Ca₂LaAlN [P4/mmm] by MS0 => average volume per atom 24.9 Å3/atom
Pb₂CdSnTe₄ [R3m] by GGA-PBEsol (remark: without LO-TO splitting) => highest-frequency Γ mode without LO–TO splitting 129 1/cm
ordered W₀.₅Mo₀.₅S₂ [P-6m2], +3% biaxial strain in the (0001) plane by vdW-DF3-opt2 => average volume per atom 18.7 Å3/atom
Hf₂GaN [P6₃/mmc], +1.5% uniaxial strain along [1-100], other dimensions held by r²SCAN (remark: without LO-TO splitting) => highest-frequency Γ mode without LO–TO splitting 530 1/cm
Hf₄ON [Cmmm] by GGA-PBEsol (remark: without LO-TO splitting) => highest-frequency Γ mode without LO–TO splitting 565 1/cm
Ta₂Al [I4/mmm] by HSE => DOS near EF (about ±0.2 eV) 0.691 states/eV per atom, Fermi-surface average of vF 4.277 10⁵ m/s
HfSi [Cmcm] by r2SCAN+rVV10 => DOS near EF (about ±0.2 eV) 0.248 states/eV per atom
Cs₂KMoBr₆ [Fm-3m], on the lattice of Cs2KMoCl6 by MACE-MPA-0 (machine-learned potential) (remark: without LO-TO splitting) => highest-frequency Γ mode without LO–TO splitting 260 1/cm
GeSi₆C₇ [R3m] by HSE => calculated electronic band gap 2.57 eV
Cd₄Al₃GaAs₄O₄ [P1] by HSE => calculated electronic band gap 0.99 eV
VMoSi₃Ge [Cm] by DFT-LDA (remark: doubtful: it includes the strain energy of another functional's geometry) => ΔEf -0.45 eV/atom
BaGa2 [I41/amd] by PET-MAD-S 1.6 (machine-learned potential) (remark: without LO-TO splitting) => highest-frequency Γ mode without LO–TO splitting 173 1/cm
Ga₅N₃As₂ [R3m], +1% biaxial strain in the (10-10) plane by r²SCAN => length of lattice vector c 44.20 Å, volumetric mass density 5.734 g/cm3, average distance from each atom to its closest neighbor 2.074 Å, distance from nitrogen to the closest atom in its first coordination shell 1.940 Å, longest N bond length in the first coordination shell 2.113 Å, ε⊥ (normal to the (10-10) plane) -0.781 %
Y₂PdSn [Amm2] by DFT-LDA => DOS near EF (about ±0.2 eV) 0.612 states/eV per atom, Fermi-surface average of vF 3.150 10⁵ m/s
RbKAu₂SeS [Amm2], -0.5% biaxial strain in the (001) plane by r²SCAN => static relative permittivity 8.5
Cd₄ZnSe₂Te₃ [Imm2] by HSE => calculated electronic band gap 1.38 eV